Computed values

Task: estimate the r2SCAN+rVV10//rev-vdW-DF2 result for solid Sn(C7H5O2)2(Me)2 (C7H5O2 has SMILES O=c1cccccc1[O-]) (molecular crystal, space group P21/c, 4 formula units per primitive cell) (remark: the same calculation in rev-vdW-DF2 missed its lab check on differences between like compounds).
Answer: static sublimation energy without vibrational contributions 144.9 kJ mol⁻¹ and ΔH$_{sub}$(298 K) 139.2 kJ mol⁻¹

Task: estimate the r2SCAN+rVV10//rev-vdW-DF2 result for solid C3H9B3Cl9N3Si3 (SMILES Cl[Si](Cl)(Cl)CB1NB(C[Si](Cl)(Cl)Cl)NB(C[Si](Cl)(Cl)Cl)N1) (molecular crystal, space group R3c, 2 formula units per primitive cell) (remark: the same calculation in rev-vdW-DF2 missed its lab check on differences between like compounds).
Answer: static sublimation energy without vibrational contributions 154.8 kJ mol⁻¹ and ΔH$_{sub}$(298 K) 150.5 kJ mol⁻¹

Task: estimate the r2SCAN-D4//rev-vdW-DF2 result for solid Ti(C12H14NO)2(NMe2)2 (C12H14NO has SMILES CC([O-])=CC(C)=Nc1ccc(C)cc1) (molecular crystal, SG P21/c, 4 f.u./primitive cell, hypothetical packing modeled on the Hf analog) (remark: the same calculation in rev-vdW-DF2 missed its lab check on differences between like compounds).
Answer: static sublimation energy without vibrational contributions 143.5 kJ mol⁻¹, heat of sublimation at 298 K (approximated as static energy − 2RT) 138.5 kJ mol⁻¹ and DFT-D4 dispersion term in the electronic sublimation energy 105.4 kJ mol⁻¹

Q: What does PBE0-D4//rev-vdW-DF2 give for solid Fe(C17H29)(C17H23) (C17H29 has SMILES CC(C)(C)c1cc(C(C)(C)C)[c-](C(C)(C)C)c1, C17H23 has SMILES CC(C)(C)c1c[c-](C(C)(C)C)c2ccccc12) (molecular crystal, space group P21/c, 4 formula units per primitive cell) (remark: the same calculation in rev-vdW-DF2 missed its lab check on differences between like compounds)?
A: The static sublimation energy without vibrational contributions is 119.0 kJ mol⁻¹, the heat of sublimation at 298 K (approximated as static energy − 2RT) is 114.1 kJ mol⁻¹ and the DFT-D4 dispersion term in the electronic sublimation energy is 146.9 kJ mol⁻¹.

Task: estimate the rev-vdW-DF2 result for solid Cr(C2HF2N)(CO)5 (C2HF2N has SMILES [C-]#[N+]C(F)F) (molecular crystal, SG P$\bar{1}$, 2 f.u./primitive cell) (remark: this method missed its lab check on differences between like compounds; this functional's sublimation energies depend on the pseudopotentials).
Answer: static sublimation energy without vibrational contributions 88.5 kJ mol⁻¹, ΔH$_{sub}$(298 K) 82.6 kJ mol⁻¹, intermolecular cohesive energy (molecules fixed in their crystal conformation) 89.9 kJ mol⁻¹ and conformational energy change from the in-crystal to the relaxed gas-phase geometry -1.4 kJ mol⁻¹

Q: What does r2SCAN+rVV10//rev-vdW-DF2 give for solid Fe(C5H4I)(C5H5) (C5H4I has SMILES Ic1cc[cH-]c1) (molecular crystal, space group Pc, 4 formula units per primitive cell) (remark: the same calculation in rev-vdW-DF2 missed its lab check on differences between like compounds)?
A: The static sublimation energy without vibrational contributions is 95.3 kJ mol⁻¹ and the ΔH$_{sub}$(298 K) is 90.6 kJ mol⁻¹.

Q: What does PBE0-D4//rev-vdW-DF2 give for the sublimation of MoSF$_{4}$ (chain structure, space group Pca21, 24 formula units per primitive cell) (remark: the same calculation in rev-vdW-DF2 missed its lab check on differences between like compounds; the volume may be wrong, to judge by measurements)?
A: The static sublimation energy without vibrational contributions is 71.1 kJ mol⁻¹, the heat of sublimation at 298 K (approximated as static energy − 2RT) is 66.1 kJ mol⁻¹ and the DFT-D4 dispersion term in the electronic sublimation energy is 50.0 kJ mol⁻¹.

Task: estimate the r2SCAN+rVV10//rev-vdW-DF2 result for the sublimation 1/2 In2(dmae)2(Me)4(s) → InC6H16NO(g) (molecular crystal, space group Pna21) (remark: the same calculation in rev-vdW-DF2 missed its lab check on differences between like compounds).
Answer: static sublimation energy without vibrational contributions 142.6 kJ mol⁻¹ and ΔH$_{sub}$(298 K) 137.2 kJ mol⁻¹

Q: What does rev-vdW-DF2 give for solid Ni(thd)2(C7H18N2) (C7H18N2 has SMILES CN(C)CCCN(C)C) (crystalline molecular solid, P21/c, 4 formula units per primitive unit cell, crystallographic disorder removed in the model) (remark: this method missed its lab check on differences between like compounds; this functional's sublimation energies depend on the pseudopotentials)?
A: The static sublimation energy without vibrational contributions is 150.7 kJ mol⁻¹, the heat of sublimation at 298 K (approximated as static energy − 2RT) is 145.8 kJ mol⁻¹, the intermolecular cohesive energy (molecules fixed in their crystal conformation) is 156.7 kJ mol⁻¹ and the conformational energy change from the in-crystal to the relaxed gas-phase geometry is -6.0 kJ mol⁻¹.

Q: What does rev-vdW-DF2 give for solid La(C11H21Si2)3 (C11H21Si2 has SMILES C[Si](C)(C)c1cc[c-]([Si](C)(C)C)c1) (molecular crystal, space group P21/c, 4 formula units per primitive cell, hypothetical packing copied from the Y analogue) (remark: this method missed its lab check on differences between like compounds; this functional's sublimation energies depend on the pseudopotentials)?
A: The static sublimation energy without vibrational contributions is 177.5 kJ mol⁻¹, the heat of sublimation at 298 K (approximated as static energy − 2RT) is 172.5 kJ mol⁻¹, the intermolecular cohesive energy (molecules fixed in their crystal conformation) is 188.1 kJ mol⁻¹ and the conformational energy change from the in-crystal to the relaxed gas-phase geometry is -10.6 kJ mol⁻¹.

Task: estimate the rev-vdW-DF2 result for the sublimation 1/4 Ag4(C10H17N2)4(s) → AgC10H17N2(g) (C10H17N2 has SMILES CC1(C)CC2CC(C)(C)[N-]C2=N1) (molecular crystal, space group Fddd, 2 formula units per primitive cell, an ordered model of a disordered crystal) (remark: this method missed its lab check on differences between like compounds; this functional's sublimation energies depend on the pseudopotentials).
Answer: static sublimation energy without vibrational contributions 305.4 kJ mol⁻¹ and ΔH$_{sub}$(298 K) 298.0 kJ mol⁻¹

Task: estimate the PBE0-D4//rev-vdW-DF2 result for solid Sn(C8H16NS2)2(C6H5)2 (C8H16NS2 has SMILES CCCCCCN(C)C(=S)[S-], C6H5 has SMILES [c-]1ccccc1) (molecular crystal, space group C2/c, 6 formula units per primitive cell) (remark: the same calculation in rev-vdW-DF2 missed its lab check on differences between like compounds).
Answer: static sublimation energy without vibrational contributions 205.8 kJ mol⁻¹, heat of sublimation at 298 K (approximated as static energy − 2RT) 200.8 kJ mol⁻¹ and DFT-D4 dispersion term in the electronic sublimation energy 217.0 kJ mol⁻¹

Q: What does r2SCAN+rVV10//rev-vdW-DF2 give for solid Fe(C13H12O) (C13H12O has SMILES [O-]C(CC[c-]1cccc1)=C1C=CC=C1) (molecular crystal, SG P21/c, 4 f.u./primitive cell) (remark: the same calculation in rev-vdW-DF2 missed its lab check on differences between like compounds)?
A: The static sublimation energy without vibrational contributions is 121.4 kJ mol⁻¹ and the heat of sublimation at 298 K (approximated as static energy − 2RT) is 116.4 kJ mol⁻¹.

Q: What does r2SCAN-D4//rev-vdW-DF2 give for the sublimation 1/2 Li2(C11H26N3)2(s) → LiC11H26N3(g) (C11H26N3 has SMILES CN(C)CCN(C)CC[N-]C(C)(C)C) (crystalline molecular solid, P21/c, 4 formula units per primitive unit cell, crystallographic disorder removed in the model) (remark: the same calculation in rev-vdW-DF2 missed its lab check on differences between like compounds)?
A: The static sublimation energy without vibrational contributions is 132.9 kJ mol⁻¹ and the heat of sublimation at 298 K (approximated as static energy − 2RT) is 128.0 kJ mol⁻¹.

Q: What does r2SCAN-D4//rev-vdW-DF2 give for solid C10H30O11Si8 (SMILES C[Si]1(C)O[Si]2(C)O[Si]3(C)O[Si](C)(C)O[Si]4(C)O[Si](C)(O2)O[Si](C)(O1)O[Si](C)(O3)O4) (molecular crystal, space group Pnna, 8 formula units per primitive cell) (remark: the same calculation in rev-vdW-DF2 missed its lab check on differences between like compounds)?
A: The static sublimation energy without vibrational contributions is 145.0 kJ mol⁻¹, the heat of sublimation at 298 K (approximated as static energy − 2RT) is 140.1 kJ mol⁻¹ and the DFT-D4 dispersion term in the electronic sublimation energy is 104.0 kJ mol⁻¹.

Q: What does r2SCAN+rVV10//rev-vdW-DF2 give for solid Fe(C16H23Si)2 (C16H23Si has SMILES CC(C)(C)c1c[c-]([Si](C)(C)C)c2ccccc12) (crystalline molecular solid, P21/c, 4 formula units per primitive unit cell, crystallographic disorder removed in the model) (remark: the same calculation in rev-vdW-DF2 missed its lab check on differences between like compounds)?
A: The static sublimation energy without vibrational contributions is 160.6 kJ mol⁻¹ and the heat of sublimation at 298 K (approximated as static energy − 2RT) is 155.6 kJ mol⁻¹.

Task: estimate the r2SCAN-D4//rev-vdW-DF2 result for solid Cd(tmeda)(C8H4F3O2S)2 (C8H4F3O2S has SMILES O=C(C=C([O-])C(F)(F)F)c1cccs1) (molecular crystal, SG P21/c, 4 f.u./primitive cell) (remark: the same calculation in rev-vdW-DF2 missed its lab check on differences between like compounds).
Answer: static sublimation energy without vibrational contributions 177.1 kJ mol⁻¹, heat of sublimation at 298 K (approximated as static energy − 2RT) 172.2 kJ mol⁻¹ and DFT-D4 dispersion term in the electronic sublimation energy 107.3 kJ mol⁻¹

Task: estimate the r2SCAN-D4//rev-vdW-DF2 result for solid La(C13H28N3)3 (C13H28N3 has SMILES CC(C)N=C([N-]C(C)C)N(C(C)C)C(C)C) (molecular crystal, space group P21/c, 4 formula units per primitive cell, hypothetical packing copied from the Ce analogue) (remark: the same calculation in rev-vdW-DF2 missed its lab check on differences between like compounds).
Answer: static sublimation energy without vibrational contributions 156.1 kJ mol⁻¹, heat of sublimation at 298 K (approximated as static energy − 2RT) 151.1 kJ mol⁻¹ and DFT-D4 dispersion term in the electronic sublimation energy 124.1 kJ mol⁻¹

Task: estimate the PBE0-D4//rev-vdW-DF2 result for solid C8H20O2Si (SMILES CC(C)(C)[Si](O)(O)C(C)(C)C) (molecular crystal, space group C2/c, 8 formula units per primitive cell) (remark: the same calculation in rev-vdW-DF2 missed its lab check on differences between like compounds).
Answer: static sublimation energy without vibrational contributions 102.6 kJ mol⁻¹, heat of sublimation at 298 K (approximated as static energy − 2RT) 97.6 kJ mol⁻¹ and DFT-D4 dispersion term in the electronic sublimation energy 75.1 kJ mol⁻¹

Task: estimate the r2SCAN-D4//rev-vdW-DF2 result for solid Bi(C9H18NSe2)3 (C9H18NSe2 has SMILES CCCCN(CCCC)C(=[Se])[Se-]) (crystalline molecular solid, P$\bar{1}$, 4 formula units per primitive unit cell, crystallographic disorder removed in the model) (remark: the same calculation in rev-vdW-DF2 missed its lab check on differences between like compounds).
Answer: static sublimation energy without vibrational contributions 243.1 kJ mol⁻¹, heat of sublimation at 298 K (approximated as static energy − 2RT) 238.1 kJ mol⁻¹ and DFT-D4 dispersion term in the electronic sublimation energy 157.7 kJ mol⁻¹

Task: estimate the PBE0-D4//rev-vdW-DF2 result for the sublimation In2(C12H27O4Si)2(Me)4(s) → In2(C12H27O4Si)2(Me)4(g) (C12H27O4Si has SMILES CC(C)(C)O[Si]([O-])(OC(C)(C)C)OC(C)(C)C) (molecular crystal, space group Pnn2, 2 formula units per primitive cell, hypothetical packing copied from the Al analogue) (remark: the same calculation in rev-vdW-DF2 missed its lab check on differences between like compounds; the real compound may be bridged, and far less volatile).
Answer: static sublimation energy without vibrational contributions 135.0 kJ mol⁻¹, heat of sublimation at 298 K (approximated as static energy − 2RT) 130.0 kJ mol⁻¹ and DFT-D4 dispersion term in the electronic sublimation energy 165.0 kJ mol⁻¹

Q: What does r2SCAN+rVV10//rev-vdW-DF2 give for solid Fe(C5F5)(C5H5) (C5F5 has SMILES Fc1c(F)c(F)[c-](F)c1F) (molecular crystal, space group P21/m, 2 formula units per primitive cell) (remark: the same calculation in rev-vdW-DF2 missed its lab check on differences between like compounds)?
A: The static sublimation energy without vibrational contributions is 90.4 kJ mol⁻¹ and the ΔH$_{sub}$(298 K) is 85.2 kJ mol⁻¹.

Q: What does r2SCAN-D4//rev-vdW-DF2 give for the sublimation 1/2 Cd2(C12H28NP2Se2)2(Me)2(s) → CdC13H31NP2Se2(g) (C12H28NP2Se2 has SMILES CC(C)P(=[Se])(N=P([Se-])(C(C)C)C(C)C)C(C)C) (1 formula unit per primitive cell of the P$\bar{1}$ molecular crystal) (remark: the same calculation in rev-vdW-DF2 missed its lab check on differences between like compounds)?
A: The static sublimation energy without vibrational contributions is 140.2 kJ mol⁻¹ and the ΔH$_{sub}$(298 K) is 136.0 kJ mol⁻¹.

Q: What does r2SCAN+rVV10//rev-vdW-DF2 give for solid Fe(C19H33)(C5H5) (C19H33 has SMILES CCCCCCCCCCCCCCc1ccc[cH-]1) (molecular crystal, SG C2/c, 4 f.u./primitive cell) (remark: the same calculation in rev-vdW-DF2 missed its lab check on differences between like compounds)?
A: The static sublimation energy without vibrational contributions is 191.6 kJ mol⁻¹ and the heat of sublimation at 298 K (approximated as static energy − 2RT) is 186.6 kJ mol⁻¹.